First-principles data

crystal & system & functional & remark & distance from F to the nearest host atom [Å] & coordination number of F \\
\hline
one fluorine atom introduced into the amorphous W2C structure & mean across simulation cells, at the energetically most favorable site & r2SCAN meta-GGA & a most stable site has a host atom moved to another place, and a lower one may have been missed; a learned potential made the glass & 2.15 & 4 \\